Simulation summary

compound  space group  system  theory  remark  shortest F–Ge separation, defect charge +3 [Å]  shortest F–Ge separation, defect charge +2 [Å]
rutile germanium dioxide  P4<sub>2</sub>/mnm  fluorine interstitial  DD-RSH-CAM  the guest may have taken a host atom's site; this charge state isn't settled  1.99  2.00